DFT results

DFT-PBEsol gives Ca2Zn3 (Immm) a mean atomic volume of 21.8 Å^3/atom. mBEEF predicts that neutral I_Na in NaIn2GaI4 (sodium indium gallium iodide) (P2/m) (32-atom cell) (remark: doubtful: the moment doesn't fit the electron count, so bands are partly filled on this k-mesh) has a calculated largest Eg near the Fermi energy of 1.292 eV and a calculated E_gap (HOMO-LUMO) of 0.000 eV. DFT (LDA) predicts that neutral V_La (15-fold site) in La3GaO (lanthanum gallium oxide) (C2/m) (30-atom cell) has a density of electronic states g(E) within roughly 0.4 eV on either side of the Fermi level of 0.953 states/eV per atom. When TiSi (Pnma) is measured, the density is 4.21 g/cm³ (X-ray). DFT-r2SCAN predicts that TiSi (Cmcm) has a lattice parameter a of 3.510 Å, a unit cell dimension b of 9.360 Å, a lattice parameter c of 3.592 Å, a mass density of 4.275 g/cc, an avg. NN distance rNN of 2.465 Å and a minimum atomic pair distance r_min of 2.374 Å.